First-principles data

Crystal; Space group; Case; Theory; e²qQ/h for ²⁵Mg [MHz]; Site spin magnetisation (Voronoi-cell integration) [electrons]
MgO; Fm-3m; Hg on Mg's site, charge +1, spin 1/2, about D4h symmetry, nucleus: Mg with 6 O at 2.05 to 2.10 Å, 4.26 Å from the atom with the most spin, mean of 4 alike; PBEsol on HSE06 geometries; 0.67; 0.007